Calculations on a near-interface O dangling bond back-bonded to two Hf for amorphous HfO₂ on monolayer WSe₂ (1.4 Å into the amorphous HfO2 from interface 2) with HSE06+D3(BJ) (remark: one site in one model; one charge is only metastable; this method missed its lab check) yield a CTL (0/-1) referenced to the VBM of single-layer WSe₂ of -1.15 eV.
Calculations on an undercoordinated O with one Al neighbor near the interface of amorphous Al₂O₃ on monolayer WSe₂ (1.2 Å into the amorphous Al2O3 from interface 2) with TASK (remark: one site in one model; one charge is only metastable; the defect moves or rebonds away from this site; not converged with the cell's size; the same calculation in HSE06 missed its lab check) yield a CTL (+1/-1) referenced to the VBM of single-layer WSe₂ of -1.76 eV.